Simulation summary

Task: estimate the PBEsol result for Bi2GaInSe6 [P-6m2, no. 187].
Answer: formation energy -0.30 eV per atom

Q: What does r2SCAN+rVV10 give for GaAlO3 [Pm-3m, no. 221]?
A: The formation energy is -1.76 eV per atom.

Q: What does PBE give for Y4ZrCo25 [Cmmm, no. 65]?
A: The formation energy is -0.11 eV per atom.

Q: What does LDA give for CoIn2TiO6 [P-6m2, no. 187]?
A: The formation energy is -2.11 eV per atom.

Task: estimate the PBEsol result for Zr3Nb2Al3 [P63/mcm, no. 193].
Answer: formation energy -0.37 eV per atom

Task: estimate the RPBE result for CdHg4Se5 [I-4m2, no. 119] (remark: doubtful: it includes the strain energy of another functional's geometry).
Answer: formation energy -0.15 eV per atom

Task: estimate the PET-MAD-S 1.6 (machine-learned potential) result for In4GaAlAs6 [P3m1, no. 156].
Answer: formation energy -0.40 eV per atom

Q: What does PBEsol give for CrFeB8 [P2/m, no. 10]?
A: The formation energy is -0.29 eV per atom.

Q: What does PBE+U give for GdTeO3F [P-1, no. 2]?
A: The formation energy is -2.88 eV per atom.

Task: estimate the PBE result for Bi2TaPO8 [Cm].
Answer: formation energy -1.82 eV per atom

Task: estimate the MACE-MPA-0 (machine-learned potential) result for MgZn4S5 [R3m, no. 160].
Answer: formation energy -0.93 eV per atom

Task: estimate the RPBE result for ScGe2SbTe5 [P3m1, no. 156] (remark: doubtful: it includes the strain energy of another functional's geometry).
Answer: formation energy -0.38 eV per atom

Q: What does r2SCAN+D4 give for Al2SeS [P-6m2, no. 187] (P-6m2-ordered, unlike-pair fraction 0%) (remark: doubtful: it includes the strain energy of another functional's geometry)?
A: The formation energy is -0.93 eV per atom.

Q: What does LAK give for ZrTiS2Se2 [P-3m1, no. 164] (remark: doubtful: it includes the strain energy of another functional's geometry)?
A: The formation energy is -1.46 eV per atom.

Task: estimate the revTPSS result for ScAg2Al [Fm-3m].
Answer: formation energy -0.34 eV per atom

Q: What does AM05 give for Ba2TiZrO6 [P4/mmm, no. 123] (remark: doubtful: it includes the strain energy of another functional's geometry)?
A: The formation energy is -3.31 eV per atom.